compound & space group & case & method & cleavage energy [J m-2] \\
\hline
Al$_{2}$TeSe & R3m, no. 160 & atomically thin sheet, 2 layers & PBE+D3(BJ) & 0.3 \\
niobium sulfide NbS$_{2}$ & P6$_{3}$/mmc, no. 194 & atomically thin sheet, 2 layers & PBE+D3(BJ) & 0.6 \\
3R graphite (C) & - & atomically thin sheet, 2 layers & LDA & 0.1 \\
W$_{2}$SSe$_{3}$ & C2/m, no. 12 & atomically thin sheet, 1 layer & r2SCAN+D3(BJ) & 0.5 \\
TiPS$_{3}$ & R$\bar{3}$, no. 148 & atomically thin sheet, 2 layers & PBE+D3(BJ) & 0.4 \\
Mg$_{2}$ClBr$_{3}$ & P2/m, no. 10 & atomically thin sheet, 2 layers & SevenNet-0+D3(BJ) (machine-learned potential) & 0.2 \\
indium sulfide InS & C2/m, no. 12 & atomically thin sheet, 2 layers & r2SCAN+D4 & 0.4 \\
HfSTe & P3m1 & sheet, 2 layers & rev-vdW-DF2 & 0.3 \\
tantalum molybdenum selenide TaMoSe$_{4}$ & Cm, no. 8 & atomically thin sheet, 1 layer & PBE+D3(BJ) & 0.6 \\
2H-SnS2 & P-3m1 & sheet, 2 layers & PET-MAD-S 1.6+D3(BJ) (machine-learned potential) & 0.3 \\
CdI2-type PtO$_{2}$ & - & atomically thin sheet, 2 layers & PBE+D3(BJ) & 0.5 \\
CdGeI$_{6}$ & P312, no. 149 & atomically thin sheet, 2 layers & PBE+D3(BJ) & 0.2 \\